Simulation summary

Compound  System  Functional  Remark  Length of the shortest bond from chlorine to surface cobalt [Å]  Longest Cl–Co bond length to the surface [Å]  Height h above the top non-H atom of the adsorbate-free slab [Å]
bare Co(0001)  Cl atom (bonded to 3 Co of the surface; one of 2 alike) of the adsorbed product of the step TiCl3* → TiCl2* + Cl* (earlier: TiCl4 dissociates at its bond to Cl), coverage 1.19 per nm²  r²SCAN+rVV10  the product may have lower forms  2.30  2.36  1.9